DFT results

- Ag₇Al [Fmmm, no. 69], +4.5% shear deformation between [010] and [100]: optB88-vdW DOS within ~0.2 eV of EF 0.279 states/eV per atom